Simulation summary

The etch step (*O)2SiF2 + CHF3(g) → (*O)SiF3 + *OCHF2 (CHF3 breaking the Si-O back bond) on (0001)-oriented α-quartz (SiO2) with 9.7 × 10¹⁴ geminal surface hydroxyls per cm² (1.44 nm² slab model) was studied in r²SCAN+rVV10, where its Si-F distance at the transition state (a bond that the reaction forms) equals 1.72 Å, its O-C distance at the transition state (a bond that the reaction forms) equals 2.21 Å, its scissile F–C bond length in the transition structure equals 2.67 Å and its scissile Si–O bond length in the transition structure equals 1.72 Å.